DFT results

| Formula | Symmetry | System | Theory | Result |
|---|---|---|---|---|
| anti-ThCr2Si2-type BiGd2O2(103) surface | - | top layer O, then Gd2Bi | r²SCAN | out-of-plane displacement of outer oxygen atoms (positive away from the slab centre) 0.03 angstrom |
| Ba2SiP2(001) surface | P21/c | top layer Si, then Ba | r2SCAN+rVV10 | out-of-plane displacement of outer silicon atoms (positive away from the slab centre) -0.40 angstrom |
| MoTi4C4(001) surface | I4/m | top layer MoTi4C4, then MoTi4C4 | r²SCAN | out-of-plane displacement of outer molybdenum atoms (positive away from the slab centre) -0.18 angstrom; out-of-plane displacement of outer carbon atoms (positive away from the slab centre) 0.06 angstrom; out-of-plane displacement of outer titanium atoms (positive away from the slab centre) -0.09 angstrom |
| Rh3PrB(111) surface | Pm-3m | top layer half a plane of B, then PrRh3 | r²SCAN | out-of-plane displacement of outer boron atoms (positive away from the slab centre) -0.27 angstrom |
| mullite-type Al2Ga2Bi2O9(010) surface | - | top layer Bi (out of BiGa), then 2 O, Ga (out of BiGa) and O | r²SCAN | out-of-plane displacement of outer bismuth atoms (positive away from the slab centre) -0.06 angstrom |
| Ca3SeS2(10-10) surface | P-3m1 | top layer half a plane of CaSe, then CaS | r²SCAN | out-of-plane displacement of outer calcium atoms (positive away from the slab centre) -0.28 angstrom; out-of-plane displacement of outer selenium atoms (positive away from the slab centre) 0.17 angstrom |
| C2H8Br3CuNO(011) surface | P-1 | top layer Cu, then OH | r2SCAN+rVV10 | out-of-plane displacement of outer copper atoms (positive away from the slab centre) -1.05 angstrom |
| MnP-type NiSi(100) surface | - | top layer Si, then 2 Ni | r²SCAN | out-of-plane displacement of outer silicon atoms (positive away from the slab centre) -0.11 angstrom |